{"formula": "NaNbWO6", "sg": "R3", "xc": "r²SCAN", "largest coupling of a longitudinal thickness vibration [%]": 54.4, "largest longitudinal piezoelectric stress coefficient [C/m²]": 6.88, "hydrostatic piezoelectric coefficient [pC/N]": 13.1, "least principal strain coefficient in a field along the polar axis [pC/N]": 0.5, "largest coupling of a shear thickness vibration [%]": 90.9}
{"formula": "Li2BaGeSe4", "sg": "I-42m", "xc": "r²SCAN", "largest coupling of a longitudinal thickness vibration [%]": 0.3, "largest longitudinal piezoelectric strain coefficient [pC/N]": 2.2, "largest longitudinal piezoelectric stress coefficient [C/m²]": 0.11, "largest transverse coefficient e31,f of a clamped film [C/m²]": 0.26, "largest longitudinal piezoelectric voltage coefficient [mV m/N]": 27.0, "largest harvesting figure e31,f²/ε [GPa]": 0.8}
{"formula": "Na2GaAlSi2O8", "sg": "P-4", "xc": "r²SCAN", "largest coupling of a longitudinal thickness vibration [%]": 7.0, "largest longitudinal piezoelectric strain coefficient [pC/N]": 9.5, "largest longitudinal piezoelectric stress coefficient [C/m²]": 0.63, "largest transverse coefficient e31,f of a clamped film [C/m²]": 1.00, "largest longitudinal piezoelectric voltage coefficient [mV m/N]": 158.0, "largest harvesting figure e31,f²/ε [GPa]": 15.4}